Computed values

SevenNet-0 (machine-learned potential) run on cubic perovskite SrFeO3, +1.5% biaxial strain in the (110) plane finished: strain-induced change in total energy = 3.123 meV per atom, average in-plane stress (tensile positive) = 2.734 GPa
r²SCAN run on cubic GaN, -2% biaxial strain in the (110) plane finished: strain-induced change in total energy = 12.74 meV per atom, average in-plane stress (tensile positive) = -8.842 GPa
SCAN+rVV10 run on wurtzite ZnTe (space group P63mc), +3.38% shear strain between [1-100] and [11-20] finished: strain-induced change in total energy = 2.429 meV per atom, shear stress σ_s = 0.882 GPa
r2SCAN+D3(BJ) run on NaCl-type MgSe, +2.4% uniaxial strain along [001] finished: strain-induced change in total energy = 3.892 meV per atom, uniaxial stress (tension positive) = 2.494 GPa